DFT results

Task: estimate the LAK on r2SCAN geometries result for an O atom (bonded to 3 In and 1 Ga; 2.80 Å from the defect) at an O vacancy holding one H (charge +1; as H on metal; the missing O was bonded to 3 In and 1 Zn; nearest metals Zn at 2.0 Å, In at 2.0 Å, In at 2.7 Å, In at 3.1 Å and Ga at 3.3 Å) in a-InGaZnO₄ (cooling rate 3 K/ps) (remark: such values missed their lab check; a learned potential made the glass).
Answer: nuclear quadrupole coupling constant C_Q of ¹⁷O -3.71 MHz